First-principles data

According to r2SCAN + T-matrix and Boltzmann transport, Mo on Zn's site in wurtzite ZnO (P63mc) (charge +4, no free-carrier scattering, 1e20 defects/cm³, averaged over directions) (remark: this method missed its lab check on dopants that give free carriers; the defect's scattering is probably a little low; the change in the bonds probably reaches beyond the atoms calculated; rough, as a distortion around the defect is nearly unstable) has a k_L (T = 300 K, boundary scattering length 20 nm) of 6.79 W m⁻¹ K⁻¹, a k_L (T = 300 K, boundary scattering length 100 nm) of 9.78 W m⁻¹ K⁻¹ and a k_L (T = 300 K, boundary scattering length 1000 nm) of 13.1 W m⁻¹ K⁻¹. At the r²SCAN level, an O atom (bonded to 1 In, 1 Ga and 1 Zn; 3.67 Å from the defect) at interstitial H (charge -1; as H on metal; nearest metals Ga at 1.5 Å, Ga at 3.6 Å, Ga at 3.6 Å and Zn at 3.9 Å) in amorphous InGaZnO4 of low density (4.75 g/cm³) (remark: such values missed their lab check; a learned potential made the glass; usually not the lowest form at this charge) shows a ¹⁷O quadrupolar coupling constant C_Q of 3.51 MHz and an asymmetry parameter of the nuclear quadrupole interaction of 0.86. At the r²SCAN level, a Zn atom (bonded to 5 O; to 4 O without the defect; 2.74 Å from the defect) at interstitial H (charge +1; as a hydroxyl; nearest metals Zn at 2.3 Å, Zn at 2.4 Å, Zn at 2.4 Å, Zn at 2.6 Å and Zn at 2.7 Å) in a-In–Ga–Zn–O with cation ratio In:Ga:Zn = 1:1:4 (remark: not checked against measurements; a learned potential made the glass; includes a lasting rearrangement of the glass; without the cell's charged background, about 0.2 eV higher per unit of positive charge; with the core hole its sign may differ) shows an initial-state Zn 1s core-level shift (CLS) from the mean Zn binding energy in the defect-free film of -0.06 eV and an initial-state chemical shift of the Zn 1s XPS binding energy from the same atom's defect-free value of -0.05 eV. At the LAK + Boltzmann transport level, ideal flat Si-terminated NiSi(100) surface in the MnP-type phase, free of adsorbates (cleavage plane chosen to leave the surface layer 0.73 Å above the adjacent (Si) layer, primitive (1×1) cell) (remark: the same calculation in r2SCAN missed its lab check on pure metals) shows a 1 − p, with p the Fuchs specularity parameter (0 for specular reflection) of 0.330, a direction-averaged (ρ − ρ_bulk)·d per surface of a thick film of 7.82 μΩ cm nm, an excess resistivity × film thickness per surface, thick-film limit, for current flow along [010] of 9.78 μΩ cm nm, an excess resistivity × film thickness per surface, thick-film limit, for current flow along [001] of 5.87 μΩ cm nm, a surface diffuseness 1 − p of the unrelaxed structure (0 = fully specular) of 0.424 and a slope of film resistivity versus inverse thickness per surface, thick-film limit, if surface scattering were fully diffuse of 23.66 μΩ cm nm.